First-principles data

| Formula | Symmetry | Method | Remark | Result |
|---|---|---|---|---|
| TcO3F | P21/c | HSE06 hybrid DFT | - | calculated energy band gap of an isolated layer 4.05 eV |
| AmS2Br2 | C2/m, monoclinic | HSE06 hybrid DFT | - | calculated energy band gap of an isolated layer 0.95 eV |
| AuAlTe2 | Pccm, orthorhombic | HSE06 hybrid DFT | - | calculated energy band gap of an isolated layer 2.35 eV |
| MgSnI4 | C2/m, monoclinic | HSE06 hybrid DFT | - | calculated energy band gap of an isolated layer 2.88 eV |
| SnSeS | Pmn21, orthorhombic | r2SCAN+rVV10 | - | calculated energy band gap of an isolated layer 1.28 eV; calculated monolayer direct band gap 1.45 eV; calculated monolayer band gap with spin-orbit coupling 1.28 eV |
| HAsTeO5 | P21/c, monoclinic | r2SCAN+rVV10 | - | calculated energy band gap of an isolated layer 4.21 eV; calculated monolayer direct band gap 4.30 eV; calculated monolayer band gap with spin-orbit coupling 4.09 eV |
| PuICl | P3m1, trigonal | r2SCAN+rVV10 | - | calculated energy band gap of an isolated layer 0.00 eV; calculated single-spin-channel gap of an isolated layer 3.80 eV |
| TmAgP2Se6 | P-31c, trigonal | r2SCAN+rVV10 | 4f levels left out | calculated energy band gap of an isolated layer 2.07 eV; calculated monolayer direct band gap 2.10 eV |
| Zn2(SeO3)Cl2 | P21/c, monoclinic | HSE06 hybrid DFT | - | calculated energy band gap of an isolated layer 5.93 eV |
| MgSiS3 | P21/m | r2SCAN+rVV10 | - | calculated energy band gap of an isolated layer 2.44 eV; calculated monolayer direct band gap 2.51 eV |
| FrHCl6 | C2/m, monoclinic | HSE06 hybrid DFT | - | calculated energy band gap of an isolated layer 4.47 eV |
| In2Se2S | C2/m, monoclinic | HSE06 hybrid DFT | - | calculated energy band gap of an isolated layer 2.42 eV |